compound & case & method & remark & log10 of the rate of crossing the barrier in s⁻¹ (from the gas at 1 Torr, per free site, 25 °C) & log10 of the rate of crossing the barrier in s⁻¹ (from the gas at 1 Torr, per free site, 250 °C) & log10 of the rate of crossing the barrier in s⁻¹ (from the gas at 1 Torr, per free site, 600 °C) & log10 of the rate constant of crossing the barrier in s⁻¹ (from the adsorbed state, 25 °C) & log10 of the rate constant of crossing the barrier in s⁻¹ (from the adsorbed state, 250 °C) \\
\hline
dimer-reconstructed Si(100)-(2×1) surface with each dimer atom capped by one H & etch step (*Si)2(*SiH)SiF + H2O(g) → (*Si)2SiF(OH) + *SiH2 (H2O breaking the Si-Si dimer bond), surface area of 1.18 nm² per cell & transition-state theory on ωB97M-V//r²SCAN+rVV10 with a CCSD(T) cluster correction & r2SCAN+rVV10 missed its lab check on barriers & -14.5 & -7.3 & -3.3 & -8.8 & -0.1 \\